At the BEEF-vdW level, cubic molybdenum cobalt gallium sulfide (Mo4CoGaS8) (F-43m) shows an average DOS within approximately ±0.4 eV of the Fermi level of 0.439 states/eV per atom, a spin polarisation in the vicinity of the Fermi level of -32.73 % and a largest single-site spin moment (m_max) of 0.784 Bohr magnetons.